{"compound": "a shorted capacitor of wurtzite ZnO (0001) between IrAl(110) electrodes", "system": "8 cation planes thick, CsCl-type IrAl strained to fit the film, abrupt single-domain model", "method": "r²SCAN+rVV10", "remark": "not checked against measurements; the electrode is strained by up to 6.5%; an electrode reconstructed; a band edge is near the Fermi level in r2SCAN+rVV10, so carriers may spill into the film", "out-of-plane polarization in the film's middle as a share of the bulk's [%]": 101}
{"compound": "the aqueous oxidation of the Si-Si bond of SiF-Si at a corner of a ten-atom cage cut from silicon and capped with H, as on a (111) face (a cluster model of silicon) by H2O2 with NH3", "system": "3 further explicit waters, etchant at 1 mol/L, its parts already together, multistep oxidation", "method": "PBE0-D3(BJ)/SMD//B3LYP-D4", "remark": "this method missed its lab check", "Gibbs energy barrier at 25 °C (largest rise from the reactants or any minimum reached first) [kJ/mol]": 39.1, "log10 of the Eyring rate per bond in s⁻¹ (25 °C, 1 mol/L of preassociated etchant)": 6.0}